a-Al2O3 with a surface OH coverage of 7.2 per nm², MoCl5 adsorbed on a full inhibitor layer of ethanethiol (bound by EtSH + OH* → C2H5S* + H2O; 4.5 per nm²), 1.11 nm² cell; transition-state theory on optB88-vdW//r2SCAN+rVV10 (remark: not checked against measurements; one patch of a glass that a learned potential made; the slab has a lower form; with estimated vibrations); Arrhenius activation energy of molecular desorption (400 °C) 1.17 eV; log10 of the rate constant of molecular desorption in s⁻¹ (250 °C) 8.1; log10 of the rate constant of molecular desorption in s⁻¹ (400 °C) 10.6; log10 of the rate constant of molecular desorption in s⁻¹ (550 °C) 12.2
a-TiO2 with a surface OH coverage of 4.1 per nm², MoO2Cl2 adsorbed on a full inhibitor layer of trimethoxy(propyl)silane (bound by Si(nPr)(OMe)3 + H* → SiC5H13O2* + CH4O; 2.0 per nm²), less one molecule per cell,, 1.46 nm² cell; transition-state theory on ωB97M-V//r2SCAN+rVV10 (remark: not checked against measurements; one patch of a glass that a learned potential made; with estimated vibrations); Arrhenius activation energy of molecular desorption (400 °C) 1.29 eV; log10 of the rate constant of molecular desorption in s⁻¹ (250 °C) 5.0; log10 of the rate constant of molecular desorption in s⁻¹ (400 °C) 7.8; log10 of the rate constant of molecular desorption in s⁻¹ (550 °C) 9.6
pristine TiN(100), bis(cyclopentadienyl)ruthenium adsorbed on a full inhibitor layer of trimethoxy(propyl)silane (bound by Si(nPr)(OMe)3 → SiC5H13O2* + CH3O*; 1.7 per nm²), 1.78 nm² cell; transition-state theory on r2SCAN+rVV10 (remark: not checked against measurements; with estimated vibrations); Arrhenius activation energy of molecular desorption (250 °C) 0.37 eV; log10 of the prefactor of molecular desorption in s⁻¹ (250 °C) 16.3; log10 of the rate constant of molecular desorption in s⁻¹ (150 °C) 11.8; log10 of the rate constant of molecular desorption in s⁻¹ (250 °C) 12.7
NH2-covered SiO2(101) in the α-cristobalite phase with an areal density of 4.9 NH2/nm², HfCl4 adsorbed, 1.63 nm² cell; transition-state theory on ωB97M-V//r2SCAN+rVV10 (remark: not checked against measurements; the slab has a lower form; the surface is metastable, as it has a lower form); Arrhenius activation energy of molecular desorption (250 °C) 1.73 eV; log10 of the rate constant of molecular desorption in s⁻¹ (150 °C) -3.0; log10 of the rate constant of molecular desorption in s⁻¹ (250 °C) 0.9; log10 of the rate constant of molecular desorption in s⁻¹ (350 °C) 3.6; log10 of the rate constant of molecular desorption in s⁻¹ (450 °C) 5.5
pristine W(110), tetrakis(dimethylamido)titanium adsorbed, 1.13 nm² cell; transition-state theory on rev-vdW-DF2//r2SCAN+rVV10 (remark: this method missed its lab check on desorption); Arrhenius activation energy of molecular desorption (250 °C) 3.25 eV; log10 of the rate constant of molecular desorption in s⁻¹ (150 °C) -14.8; log10 of the rate constant of molecular desorption in s⁻¹ (250 °C) -7.4; log10 of the rate constant of molecular desorption in s⁻¹ (350 °C) -2.3; log10 of the rate constant of molecular desorption in s⁻¹ (450 °C) 1.3
pristine Cu(111), ethanol adsorbed, 0.88 nm² cell; transition-state theory on rev-vdW-DF2//r2SCAN+rVV10 (remark: this method missed its lab check on desorption); Arrhenius activation energy of molecular desorption (250 °C) 0.37 eV; log10 of the rate constant of molecular desorption in s⁻¹ (150 °C) 11.5; log10 of the rate constant of molecular desorption in s⁻¹ (250 °C) 12.3; log10 of the rate constant of molecular desorption in s⁻¹ (350 °C) 12.9
pristine Ru(0001), (cyclopentadienyl)tris(dimethylamido)hafnium adsorbed on a full inhibitor layer of thiophene (bound by thiophene → C4H4S*; 2.5 per nm²), 1.57 nm² cell; transition-state theory on optB88-vdW//r2SCAN+rVV10 (remark: not checked against measurements; with estimated vibrations); Arrhenius activation energy of molecular desorption (250 °C) 1.00 eV; log10 of the rate constant of molecular desorption in s⁻¹ (150 °C) 7.2; log10 of the rate constant of molecular desorption in s⁻¹ (250 °C) 9.5; log10 of the rate constant of molecular desorption in s⁻¹ (350 °C) 11.0
clean p(2×2)-reconstructed Si0.5Ge0.5(100) surface with asymmetric dimers, (tert-butyl)phosphine adsorbed, 1.22 nm² cell; transition-state theory on optB88-vdW//r2SCAN+rVV10 (remark: not checked against measurements; one random arrangement of the alloy); Arrhenius activation energy of molecular desorption (250 °C) 1.49 eV; log10 of the rate constant of molecular desorption in s⁻¹ (150 °C) -0.5; log10 of the rate constant of molecular desorption in s⁻¹ (250 °C) 3.0; log10 of the rate constant of molecular desorption in s⁻¹ (350 °C) 5.2; log10 of the rate constant of molecular desorption in s⁻¹ (450 °C) 6.9
β-Si3N4(0001) with 6.0 × 10¹⁴ cm⁻² OH and 6.0 × 10¹⁴ cm⁻² NH, aniline adsorbed, 1.50 nm² cell; transition-state theory on HSE06-D3(BJ)//r2SCAN+rVV10 (remark: not checked against measurements; the slab has a lower form); Arrhenius activation energy of molecular desorption (250 °C) 0.72 eV; log10 of the rate constant of molecular desorption in s⁻¹ (150 °C) 8.5; log10 of the rate constant of molecular desorption in s⁻¹ (250 °C) 10.2; log10 of the rate constant of molecular desorption in s⁻¹ (350 °C) 11.3; log10 of the rate constant of molecular desorption in s⁻¹ (450 °C) 12.0
amorphous HfO2 with 6.7 OH per nm², tetrakis(tert-butoxo)hafnium adsorbed on a full inhibitor layer of butanethiol (bound by BuSH + OH* → C4H9S* + H2O; 3.3 per nm²), less one molecule per cell,, 1.19 nm² cell; transition-state theory on r2SCAN+rVV10 (remark: not checked against measurements; crowded by its periodic images; one patch of a glass that a learned potential made; with estimated vibrations); Arrhenius activation energy of molecular desorption (250 °C) 0.91 eV; log10 of the prefactor of molecular desorption in s⁻¹ (250 °C) 20.8; log10 of the rate constant of molecular desorption in s⁻¹ (150 °C) 10.0; log10 of the rate constant of molecular desorption in s⁻¹ (250 °C) 12.1
pristine Mo(110), HfI4 adsorbed, 1.12 nm² cell; transition-state theory on optB88-vdW//r2SCAN+rVV10 (remark: not checked against measurements); Arrhenius activation energy of molecular desorption (250 °C) 4.88 eV; log10 of the rate constant of molecular desorption in s⁻¹ (150 °C) -40.5; log10 of the rate constant of molecular desorption in s⁻¹ (250 °C) -29.4; log10 of the rate constant of molecular desorption in s⁻¹ (350 °C) -21.9; log10 of the rate constant of molecular desorption in s⁻¹ (450 °C) -16.4
a-MoO3 surface (4.1 OH nm⁻²) representing the native oxide of molybdenum, MoO2Cl2 adsorbed on a full inhibitor layer of (dimethylamino)trimethylsilane (bound by SiMe3(NMe2) + H* → SiC3H9* + C2H7N; 2.7 per nm²), less one molecule per cell,, 1.46 nm² cell; transition-state theory on optB88-vdW//r2SCAN+rVV10 (remark: not checked against measurements; one patch of a glass that a learned potential made; with estimated vibrations); Arrhenius activation energy of molecular desorption (400 °C) 1.01 eV; log10 of the rate constant of molecular desorption in s⁻¹ (250 °C) 8.4; log10 of the rate constant of molecular desorption in s⁻¹ (400 °C) 10.6; log10 of the rate constant of molecular desorption in s⁻¹ (550 °C) 11.9
bare TiSi2 (C54) (001), (dimethylamino)trimethylsilane adsorbed, 1.57 nm² cell; transition-state theory on optB88-vdW//r2SCAN+rVV10 (remark: not checked against measurements; includes a rearrangement of the surface; the slab has a lower form); Arrhenius activation energy of molecular desorption (250 °C) 1.13 eV; log10 of the rate constant of molecular desorption in s⁻¹ (150 °C) 5.7; log10 of the rate constant of molecular desorption in s⁻¹ (250 °C) 8.3; log10 of the rate constant of molecular desorption in s⁻¹ (350 °C) 10.1; log10 of the rate constant of molecular desorption in s⁻¹ (450 °C) 11.3